Sc3PO2 [C2/c, no. 15] by DFT (PBEsol) => V/N 13.3 Å³ per atom
Ga4InN5 [Cm, no. 8], P = 6 GPa by DFT (PBEsol) => electron band mass 0.13 m₀
Ni2CdZn2Se5 [I-4m2] by PET-OMat-S (machine-learned potential) (remark: without LO-TO splitting) => highest Γ-point phonon frequency 244 1/cm
D022 vanadium trialuminide [I4/mmm, no. 139], +2.4% [100]/[001] shear strain by r²SCAN-L => reflectivity R(λ = 589 nm) 55.79 %, 589 nm refractive index 5.310, extinction coefficient at 589 nm 2.869, 193 nm refractive index 0.944, extinction coefficient at 193 nm 3.130
Ni4Co4Mn [I4/mmm, no. 139] by DFT-LDA => density of states N(E) averaged over approximately E_F ± 0.2 eV 1.515 states/eV per atom, spin polarization around the Fermi energy -28.03 %, largest atomic spin magnetic moment 2.515 Bohr magnetons
InMnAu2 [Fm-3m] by TM => net magnetization 1.01 μB/atom
SnTiCa2PN3 [Pm, no. 6], +2.4% (001) biaxial strain by PET-OMAD-S (machine-learned potential) => V/N 15.0 Å³ per atom
NiAs-type IrSn [P63/mmc], +1.5% biaxial strain in the (11-20) plane by HSE06 hybrid DFT => calculated E_gap 0.00 eV
H2CdF4 [C2/m, no. 12], P = 5 GPa by TASK => harmonic average of the effective mass of holes over crystal directions 2.842 m₀
PdCoSi [P6_3/mmc, no. 194] by DFT (PBEsol) => V/N 12.0 Å³ per atom
CaLiBN2 [I-4m2, no. 119] by r2SCAN meta-GGA => V/N 16.1 Å³ per atom
TaAg2LiSe4 [I-4, no. 82], under uniaxial strain of -3% in the [100] direction by r2SCAN meta-GGA => calculated minimum direct band gap 1.866 eV